Calculated properties

free-standing (010) slab of polar orthorhombic (Pca21) HfO2 with 2 cation layers, polar c axis, bare surfaces by HSE06 on r2SCAN+rVV10 geometries (remark: not checked against measurements; it may have no barrier to the lower form; only metastable) => surface energy (mean of both faces) 1.79 J/m², energy relative to the bulk monoclinic (P21/c) phase 1545.4 meV per cation, magnitude of the difference between its faces' vacuum levels 0.01 eV